Computed values

Within r²SCAN+rVV10, Co2GaTaS6 [I41/amd] is found to have a magnetic moment of 0.14 μB/atom.
ZnAl2TaS6 [Imma] was studied in r²SCAN+rVV10, where its magnetic moment equals 0.00 μB/atom.
Within r2SCAN, ScZrN [P63mc] is found to have a magnetic moment of 0.00 μB/atom.
Within r2SCAN, rhombohedral LaAlO3 [R-3c] is found to have a magnetic moment of 0.00 μB/atom.
TiPd3Si3 [Cmc21] was studied in r2SCAN, where its magnetic moment equals 0.00 μB/atom.
Within r2SCAN, PtAu2MoO6 [Cmmm] is found to have a magnetic moment of 0.00 μB/atom.
Within r2SCAN, NaLi3N [Fd-3m] is found to have a magnetic moment of 0.00 μB/atom.
Within r2SCAN, Hf2B [Pnma] is found to have a magnetic moment of 0.00 μB/atom.
La12Cu5AlSi3S28 [P3] was studied in rev-vdW-DF2, where its magnetic moment equals 0.00 μB/atom.
MnAlZrO5 [Cc] was studied in r²SCAN+U (remark: the magnetic order is undecided), where its magnetic moment equals 0.50 μB/atom.
Within r²SCAN+rVV10, Bi2GeS5 [Cmc21] is found to have a magnetic moment of 0.00 μB/atom.
Within r2SCAN, CuGaO3 [Immm] is found to have a magnetic moment of 0.00 μB/atom.
In2V2Te5 [P3m1] was studied in r²SCAN+rVV10, where its magnetic moment equals 0.00 μB/atom.
Within r2SCAN, Ta2MoC2 [P4/m] is found to have a magnetic moment of 0.00 μB/atom.
Within r²SCAN+U, TlFeO(CO3) [P2/c] is found to have a magnetic moment of 0.00 μB/atom.
Within r2SCAN, Nd2Tb4O8(O2) [P-1] (remark: 4f moments left out) is found to have a magnetic moment of 0.00 μB/atom.
Within r2SCAN, Ti2TaN2 [Cmc21] is found to have a magnetic moment of 0.00 μB/atom.
MnScThO5 [Pc] was studied in r²SCAN+U (remark: the magnetic order is undecided), where its magnetic moment equals 0.50 μB/atom.
Mg2TiO4 [Cm] was studied in r2SCAN, where its magnetic moment equals 0.00 μB/atom.
Nb7Ge [P21/m] was studied in r2SCAN, where its magnetic moment equals 0.00 μB/atom.
Within r2SCAN, Cs2PtH6 [Fm-3m] is found to have a magnetic moment of 0.00 μB/atom.
Sr2YMn2FeO9 [P21/c] was studied in r²SCAN+U (remark: the magnetic order is undecided), where its magnetic moment equals 0.00 μB/atom.
MgNi5As4 [P-1] was studied in r²SCAN+rVV10, where its magnetic moment equals 0.00 μB/atom.
Li2Se2O7 [P-1] was studied in HSE06, where its magnetic moment equals 0.00 μB/atom.